Computed values

cyclo[C(CHC)CHCHCHCHCH] adsorbed on Ru(10-15) / rev-vdW-DF2 / net Bader charge on the adsorbate: -0.96 e / work function change on adsorption (one adsorbate per 1.35 nm²): -0.58 eV / highest harmonic wavenumber of the adsorbate: 3066 cm-1
4H-SiC(0001), with one OH on each top Si atom, etch step (*C)3Si(OH) + HF(g) + H2O(g) → (*C)3SiF + H2O(g) + H2O(g) (HF replacing OH, with H2O as the proton's relay), 0.98 nm² cell / HSE06-D3(BJ)//r²SCAN+rVV10 with a CCSD(T) cluster correction (remark: not checked against measurements; on the hexagonally stacked one of this polytype's two terraces) / co-adsorption energy of both molecules before reaction (negative if bound): -0.87 eV / reaction energy (from the separated reactants to the separated products): -0.11 eV / reaction energy (from the separated reactants to the adsorbed products, before desorption): -1.10 eV / desorption energy of both gaseous products: 0.99 eV
diamond cubic Si (space group Fd-3m), B on Si's site next to a vacancy of Si, in its lowest form at each charge / HSE06 (remark: the spin is unsure) / transition level above the valence band top at a hydrostatic volume change of -1.5% (0/-1): 0.777 eV / transition level above the valence band top at a hydrostatic volume change of +1.5% (0/-1): 0.747 eV / transition level above the valence band top at -2% biaxial strain in the (001) plane in the most favourable orientation (0/-1): 0.889 eV / transition level above the valence band top at +2% biaxial strain in the (001) plane in the most favourable orientation (0/-1): 0.648 eV / transition level above the valence band top at -1% strain under uniaxial stress along [110] in the most favourable orientation (0/-1): 0.819 eV / transition level above the valence band top at +1% strain under uniaxial stress along [110] in the most favourable orientation (0/-1): 0.752 eV
amorphous In-Ga-Zn oxide (In:Ga:Zn = 1:1:4), In atom (bonded to 5 O; 2.64 Å from the defect) at interstitial H (charge -1; as a hydroxyl; nearest metals Ga at 2.5 Å, Zn at 2.6 Å, Zn at 2.6 Å, In at 2.6 Å and Zn at 2.7 Å) / r²SCAN (remark: not checked against measurements; a learned potential made the glass; it may ionize in a larger cell; metals trap two of the electrons, and in HSE06 such forms are almost never as stable as charge +1; without the cell's charged background, about 0.2 eV higher per unit of positive charge; with the core hole its sign may differ) / initial-state In 1s binding-energy shift (relative to its element's mean in the defect-free film): 0.28 eV / initial-state In 1s binding-energy shift (relative to the same atom without the defect): 0.01 eV
α-cristobalite SiO2(101) with 4.9 single silanols per nm², C atom (in C4H11O2Si; bonded to 2 H and 2 C) of the adsorbed product of the step O-Si(nPr)(OMe)2* + H2O → O-Si(nPr)(OH)(OMe)* + MeOH (earlier: Si(nPr)(OMe)3 binds at O-H and loses OMe as MeOH), coverage 0.61 per nm² / PBEsol ΔSCF on r²SCAN+rVV10 geometries (remark: its lab check passed, but had no case like this; the product may have lower forms) / core-level C 1s binding energy (from the vacuum level of the adsorbate-free surface, calibrated to one measured line): 290.40 eV
the aqueous cleavage of the Si-F bond of Si(OSiH3)3-F (a cluster model of fluorinated SiO2) by NH3, 3 further explicit waters, etchant at 1 mol/L, associative path / ωB97M-V/C-PCM//B3LYP-D4 (remark: this method missed its lab check) / Gibbs energy of the reactant complex relative to the separated reactants (25 °C): 34.3 kJ/mol / Gibbs energy of the first transition state relative to the separated reactants (Si-N forms, 25 °C): 59.4 kJ/mol / Gibbs energy of the intermediate relative to the separated reactants (adduct, 25 °C): 34.5 kJ/mol / Gibbs energy of the second transition state relative to the separated reactants (Si-F breaks, 25 °C): 99.5 kJ/mol / Gibbs energy of the product complex relative to the separated reactants (25 °C): 68.8 kJ/mol
HfWSi (space group Pnma), r2SCAN structure, axes b < a < c / r²SCAN / ballistic conductance per area (across the (111) plane): 0.330 ×10¹⁵ S/m²
am-In₂O₃, O atom (of those within 4 Å) whose 1s level changes most at an O vacancy holding two H (charge 0) / r²SCAN (remark: such values missed their lab check; a learned potential made the glass; some sites aren't minima in HSE06; some sites include a lasting rearrangement of the glass) / size of the quadrupole coupling C_Q of ¹⁷O (mean over 4 sites): 3.75 MHz / size of the quadrupole coupling C_Q of ¹⁷O (lowest of 4 sites): 2.67 MHz / size of the quadrupole coupling C_Q of ¹⁷O (highest of 4 sites): 5.52 MHz / scatter (1σ) of the size of the quadrupole coupling C_Q of ¹⁷O (over 4 sites): 1.23 MHz
polar orthorhombic (Pca21) Hf0.5Zr0.5O2 with Ti on 6.25% of the cation sites, (111) film at +2% biaxial strain, one quasi-random Hf15Zr15Ti2O64 cell, uniform polarization reversal through the tetragonal structure / GGA-PBEsol (remark: not checked against measurements) / switching barrier: 42.3 meV per formula unit / energy of the reversed state relative to the start, with the dopants left in place: 4.5 meV per formula unit / spontaneous polarization (half the charge switched along c): 47.0 μC/cm²
migration of the O atom deeper into tetragonal WSi₂ at its Si-terminated (112) surface, 1.2 O atoms per nm², from the lowest-energy adsorption site to the lowest-energy subsurface site at depth ≤ 2.15 Å / rev-vdW-DF2 (remark: not checked against measurements) / overall barrier (without zero-point energy): 2.66 eV / zero-point correction to the barrier: -0.03 eV / rate prefactor (300 °C): 6.8e+12 s⁻¹
zinc-blende GaAs (space group F-43m), vacancy of As next to a vacancy of Ga, charge -1, spin 1/2, about Cs symmetry, nucleus: As with 4 Ga at 2.44 to 2.49 Å, 2.47 Å from the atom with the most spin, mean of 2 alike / PBEsol on HSE06 geometries (remark: this charge is never the stable one; the sign means little, as η is near 1) / quadrupole coupling eQVzz/h of ⁷⁵As: 34.3 MHz
wurtzite Al₀.₆₇Sc₀.₃₃N with 8.33% B on the cation sublattice, (0001) epitaxial film, -3% biaxial strain, alloy modeled by one Al₂₈Sc₁₆B₄N₄₈ SQS / r²SCAN+rVV10 / volume per cation site: 21.86 Å³ / c/a ratio: 1.619 / mean internal parameter u: 0.3895 / mean in-plane stress (positive if tensile): -9.8 GPa
the reaction Mo(PhMe)* + O* → Mo* + cyclo[C(CH3)(O)CHCHCHCHCH]* on Mo(110) / RPBE//rev-vdW-DF2 (remark: this method puts whole depositions too far uphill) / reaction energy (each species adsorbed separately): 1.59 eV
amorphous TiO2 with 4.1 OH per nm², tricarbonyl(trimethylenemethane)ruthenium adsorbed on a full inhibitor layer of butylphosphonic acid (bound by BuPO3H2 + OH* → PC4H10O3* + H2O; 3.4 per nm²), 1.46 nm² cell / r²SCAN+rVV10 (remark: one patch of a glass that a learned potential made) / shortest distance from the molecule's O to an inhibitor's H: 2.32 Å / height of the precursor's Ru above the undisturbed layer's top heavy atom: -0.1 Å / net Bader charge of the adsorbed molecule: 0.00 e
outdiffusion of hydrogen at the CoSi₂(111) surface with Si termination, initial state: most stable subsurface site down to 2.58 Å, final state: most stable surface site, 2.0 H atoms nm⁻² / r²SCAN+rVV10 on rescaled rev-vdW-DF2 geometries (remark: not checked against measurements; the thin clean slab is slightly more stable with its upper planes slid) / overall barrier (without zero-point energy): 0.14 eV
isolated Cs⁰–Au⁰ atom pair, b = 0 trajectory on the lowest electronic state found, as a function of relative translational energy / scalar-relativistic CCSD(T) (remark: not checked against measurements) / distance of closest approach (at 3000 eV): 0.574 Å
the reaction 2 RuCl4(g) + 14 SiH3Cl(g) → Ru2Si3(s) + 11 SiCl2(g) + 21 H2(g) / r²SCAN+rVV10//rev-vdW-DF2 (remark: this method missed its lab check, putting depositions too far uphill) / electronic reaction energy: 4.61 eV / reaction free energy with each gas at 1 bar (200 °C): -5.76 eV / reaction free energy with each gas at 1 bar (300 °C): -7.68 eV / reaction free energy with each gas at 1 bar (400 °C): -9.61 eV
amorphous Ta2O5 with 4.7 OH per nm², reaction Hf(MeCp)2Me2 → Hf(MeCp)2Me* + Me* (Hf(MeCp)2Me2 = dimethylbis(methylcyclopentadienyl)hafnium), 1.27 nm² cell / r²SCAN+rVV10 (remark: one patch of a glass that a learned potential made; the slab has a lower form) / length of the new Hf-O bond in the product: 2.09 Å / length of the new C-Ta bond in the product: 2.17 Å
Ta substituting for one Co atom at a depth of 0.9 Å in Co/Si-terminated CoSi(100) / BEEF-vdW on rescaled rev-vdW-DF2 geometries (remark: the same calculation in rev-vdW-DF2 missed its lab check on pure metals) / segregation energy (from the like site 4.3 Å deep, negative if this site is favored): -1.51 eV
diamond-cubic germanium, B_Ge, charge state -1, free-carrier scattering neglected, defect concentration 1 × 10²⁰ cm⁻³ / r²SCAN + T-matrix and Boltzmann transport (remark: this method missed its lab check on dopants that give free carriers) / mean phonon-defect scattering rate from the force-constant change alone (0.5 THz): 0.0021 ns⁻¹ / mean phonon-defect scattering rate from the force-constant change alone (1 THz): 0.043 ns⁻¹ / mean phonon-defect scattering rate from the force-constant change alone (1.5 THz): 0.41 ns⁻¹ / mean phonon-defect scattering rate from the force-constant change alone (2 THz): 5.8 ns⁻¹ / mean phonon-defect scattering rate from the force-constant change alone (3 THz): 39 ns⁻¹ / mean phonon-defect scattering rate from the force-constant change alone (4 THz): 35 ns⁻¹
amorphous In-Zn oxide (In:Zn = 1:3), O atom (neighbours Zn at 1.87 Å (which has 4 O), Zn at 1.96 Å (4 O), In at 2.03 Å (5 O)), defect-free, quenched sample 3, 1 eV broadening, energy scale calibrated to ZnO's measured peak / r²SCAN with half a core hole (remark: not checked against measurements; a learned potential made the glass) / peak cross-section of the O K-edge absorption (1st of 4 peaks): 0.77 Mb / peak cross-section of the O K-edge absorption (2nd of 4 peaks): 0.87 Mb / peak cross-section of the O K-edge absorption (3rd of 4 peaks): 0.66 Mb / peak cross-section of the O K-edge absorption (4th of 4 peaks): 0.58 Mb
amorphous In-Ga-Zn-O (In:Ga:Zn = 10:1:1), O atom (bonded to 4 In; 3.93 Å from the defect) at an O vacancy holding one H (charge -1; as H on metal; the missing O was bonded to 4 In; nearest metals In at 1.7 Å, In at 1.9 Å, In at 2.2 Å, In at 3.1 Å and In at 3.7 Å) / HSE06 on r²SCAN geometries (remark: such values missed their lab check; a learned potential made the glass; it may ionize in a larger cell; metals trap two of the electrons, and in HSE06 such forms are almost never as stable as charge +1) / quadrupole coupling C_Q of ¹⁷O: 1.88 MHz
low-density amorphous InGaZnO₄ (4.75 g/cm³), O atom (bonded to 3 In at 2.04 to 2.13 Å), non-defective cell, melt-quench realization 1 / r²SCAN (remark: such values missed their lab check; a learned potential made the glass) / quadrupole coupling C_Q of ¹⁷O: 5.56 MHz / field-gradient asymmetry η: 0.84
amorphous HfO₂ with 6.7×10¹⁴ OH/cm², reaction O-[C3H9Si]* + HfI4 → O-HfI3* + [C3H9Si]I at a full inhibitor layer of (dimethylamino)trimethylsilane (bound by SiMe3(NMe2) + H* → SiC3H9* + C2H7N; 2.5 per nm²), less one molecule per cell,, 1.19 nm² periodic slab, gas held at 10 Pa / transition-state theory on ωB97M-V//r²SCAN+rVV10 (remark: not checked against measurements; one patch of a glass that a learned potential made; with estimated vibrations) / log10 of the net rate per site in s⁻¹, ignoring competing reactions (150 °C): -6.0 / log10 of the net rate per site in s⁻¹, ignoring competing reactions (250 °C): -2.4 / log10 of the net rate per site in s⁻¹, ignoring competing reactions (350 °C): -0.8
amorphous In-Ga-Zn-O (In:Ga:Zn = 2:1:3), In atom (bonded to 5 O and 1 H; to 6 O without the defect; 2.26 Å from the defect) at an O vacancy holding one H (charge +1; as H on metal; the missing O was bonded to 2 In and 1 Zn; nearest metals Zn at 1.8 Å, In at 2.0 Å, In at 2.3 Å, In at 3.3 Å and Zn at 3.5 Å) / r²SCAN (remark: such values missed their lab check, which had only other elements; a learned potential made the glass) / quadrupole coupling C_Q of ¹¹⁵In: 312 MHz / field-gradient asymmetry η: 0.57
molybdenum disilicide (MoSi₂) (space group I4/mmm), Al_Mo, rich conditions defined by equilibrium with the elemental solids or by vacancy formation energies falling to zero, other intermetallic or compound phases disregarded / PBEsol on r²SCAN geometries (remark: not checked against measurements; may not be converged with the cell's size) / solution energy (Mo-rich, Al from bulk Al): 3.54 eV / solution energy (Si-rich, Al from bulk Al): 1.74 eV
a-Al₂O₃/a-InGaZnO₄ stack, interstitial H (charge +1; 4.7 Å into the amorphous InGaZnO4 from the interface; nearest its centre are H at 0.0 Å, O at 1.0 Å and O at 1.7 Å) in a stack / PBEsol on HSE06 geometries (remark: atoms' shifts narrowly missed their lab check; one small model of the interface; includes a wider rearrangement of the stack) / initial-state O 1s binding-energy shift caused by the defect (one atom 1.0 Å from the defect's centre): 0.83 eV / initial-state O 1s binding-energy shift caused by the defect (one atom 1.7 Å from the defect's centre): -0.05 eV / initial-state Ga 2p binding-energy shift caused by the defect (one atom 2.3 Å from the defect's centre): 0.44 eV / initial-state Zn 2p binding-energy shift caused by the defect (one atom 2.6 Å from the defect's centre): 0.41 eV / initial-state In 3d binding-energy shift caused by the defect (one atom 2.6 Å from the defect's centre): 0.43 eV / initial-state Ga 2p binding-energy shift caused by the defect (one atom 2.7 Å from the defect's centre): 0.08 eV
amorphous Al₂O₃ with 7.2×10¹⁴ OH/cm², reaction O-H* + SnCl4 → O-SnCl3* + HCl, slab cell with a surface area of 1.11 nm² / ωB97M-V//r²SCAN+rVV10 (remark: not checked against measurements; one patch of a glass that a learned potential made; other bonds change too; the slab has a lower form) / reaction energy (from the separated reactants to the separated products): -0.44 eV
Pt_Mo defect 0.6 Å beneath the Si-terminated (110) surface of Mo₃Si / RPBE on rescaled rev-vdW-DF2 geometries (remark: the same calculation in rev-vdW-DF2 missed its lab check on pure metals) / substitution energy (Pt taken from solid Pt, Mo returned to solid Mo): -0.33 eV / segregation energy (from the like site 4.1 Å deep, negative if this site is favored): -1.40 eV
the gas-phase dissociative electron attachment e⁻ + BiI2 → BiI + I⁻ / B2GP-PLYP-D3(BJ)//ωB97X-D3(BJ) (remark: not checked against measurements) / thermochemical threshold energy at 0 K: -1.15 eV
gaseous VCl3(SH), name: trichloro(sulfanyl)vanadium / ωB97X-D3(BJ) / V-Cl distance (center to ligand): 2.129 Å / V-S distance: 2.168 Å / smallest Cl-V-Cl angle: 111 degrees / largest Cl-V-Cl angle: 115 degrees / smallest Cl-V-S angle: 102 degrees / largest Cl-V-S angle: 108 degrees
hydrogen-passivated Si₀.₅Ge₀.₅(100)-2×1 surface with a single H bonded to every dimer atom, etch step (*Si)2Ge(OH)2 + H2O(g) + H2O(g) → (*Si)Ge(OH)3 + *SiH + H2O(g) (H2O breaking the Ge-Si back bond, with a second H2O as the proton's relay; once the site has reacted with 1 H2O), Ge site with initial bond lengths Ge-O 1.79, 1.81 Å and Ge-Si 2.40, 2.41 Å, breaking the 2.40 Å bond, 1.22 nm² cell / r²SCAN+rVV10 (remark: its k-points omit Γ, so the gap may be too wide; one random arrangement of the alloy) / lowest unoccupied level of the slab (after the step, with any gaseous product gone, relative to vacuum): -3.22 eV